DFT results

HfTiNi<sub>2</sub>W<sub>2</sub> (Imm2, #44)
functional: r²SCAN
remark: without LO-TO splitting
top zone-centre optical mode: 303 cm-1

V<sub>3</sub>InO<sub>6</sub> (R3, #146)
functional: HSE
remark: doubtful
computed energy gap: 1.90 eV

Au<sub>3</sub>Cu (Pmm2, #25)
functional: LDA
remark: doubtful: it includes the strain energy of another functional's geometry
formation enthalpy: 0.05 eV/atom
experiment: Au3Cu (phase not stated): formation enthalpy = -16.1 kJ/mol (298 K)

Na2CuAs (Cmcm), +2% uniaxial strain along [001]
functional: LDA
softest optical mode frequency at q = 0 (negative if unstable): 95.25 cm-1

BaRaCaSO<sub>6</sub> (F-43m, #216)
functional: PBEsol+D3(BJ)
softest optical mode frequency at q = 0 (negative if unstable): 120.4 cm-1
mean electronic dielectric constant ε<sub>∞</sub>: 4.268
directionally averaged long-wavelength refractive index: 2.066
refractive index difference n<sub>e</sub> − n<sub>o</sub>: 0.000

MoPt (P4/mmm)
functional: vdW-DF2
softest optical mode frequency at q = 0 (negative if unstable): 109.4 cm-1

BaGeAs<sub>2</sub>O<sub>8</sub> (C2/m, #12), -3% biaxial strain in (001), no Poisson relaxation
functional: evGW@r2SCAN
computed energy gap: 6.98 eV

Ba<sub>2</sub>SrInN (P4/mmm, #123)
functional: r²SCAN
mass density: 4.937 g/cm3
nearest-neighbor distance averaged over all atoms: 2.936 Å
length of lattice vector c: 5.216 Å
average of the 6 shortest interatomic distances from the N site: 2.745 Å

Au2NiSn (P4/mmm)
functional: GGA-PBEsol
density of electronic states g(E) within roughly 0.2 eV on either side of the Fermi level: 0.643 states/eV per atom
avg. Fermi velocity v<sub>F</sub>: 5.090 10⁵ m/s
G<sub>Hill</sub>: 24.86 GPa
Young's modulus (Voigt–Reuss–Hill average): 70.65 GPa
C<sub>11</sub>: 179.2 GPa
C<sub>12</sub>: 136.6 GPa

cubic Pt<sub>3</sub>Al, ε = -2.25% along [111], all other strain components zero
functional: GGA-PBEsol
softest optical mode frequency at q = 0 (negative if unstable): 105.2 cm-1

TiRh<sub>2</sub>Sn (Fmmm, #69)
functional: r²SCAN
unit-cell edge length a: 5.826 Å
length of lattice vector b: 5.827 Å
length of lattice vector c: 7.311 Å
mass density: 9.965 g/cm3
nearest-neighbor distance averaged over all atoms: 2.754 Å
average bond length from Rh to its 12 closest atoms: 2.807 Å

MgZn<sub>2</sub>Ge<sub>3</sub>As<sub>6</sub> (C2, #5), cell parameters taken from Zn<sub>2</sub>CdGe<sub>3</sub>As<sub>6</sub>
functional: SevenNet-0 (machine-learned potential)
softest optical mode frequency at q = 0 (negative if unstable): 57.15 cm-1